{"compound": "F-terminated m-HfO2(-111) (18.3 F nm⁻²)", "system": "O atom (bonded to C, and to Hf of the surface) of intact adsorbed EtCOOH, surface concentration Γ = 0.76 nm⁻²", "method": "r2SCAN ΔSCF on r2SCAN+rVV10 geometries", "remark": "not checked against measurements; the surface is metastable, as it has a lower form; a bond of the surface opens", "gas-phase-referenced O 1s CLS (EtCOOH, O bonded to C) [eV]": 1.16, "initial-state part of the O 1s shift (relative to O bonded to C in gaseous EtCOOH) [eV]": 2.67, "final-state (screening) part of the O 1s shift (relative to O bonded to C in gaseous EtCOOH) [eV]": -1.51}
{"compound": "partially F-terminated AlN(0001) (three F to every four top Al atoms)", "system": "O atom (bonded to C) of intact adsorbed CO, surface concentration Γ = 1.00 nm⁻²", "method": "PBEsol ΔSCF on r2SCAN+rVV10 geometries", "remark": "not checked against measurements; the slab has an unscreened polarization field; a bond of the surface opens; less sure, as electrons probably drifted into a level that the hole pulls down", "O 1s core-electron binding energy shift (ΔCEBE) relative to O bound to C in an isolated CO molecule [eV]": -1.25}